Simulation summary

| Formula | System | Functional | Remark | Harm. freq. [1/cm] | 0→1 transition wavenumber (Morse oscillator estimate) [1/cm] | Harmonic frequency ω of the deuterated analog (D for H) [1/cm] |
|---|---|---|---|---|---|---|
| amorphous SiO2 with 4.1 OH/nm² | band of the O-H stretch of OH bonded to Hf and Si (one mode per cell) at the reacting site before the step O-H* + O-Hf(OMe)3* → (O)2Hf(OMe)2* + MeOH (earlier: Hf(OMe)4 monomer binds at O-H and loses OMe as MeOH), 1.5 nm² cell | r²SCAN+rVV10 | such values missed their lab check in r2SCAN+rVV10; one small patch, and a learned potential made the glass | 3771 | 3583 | 2746 |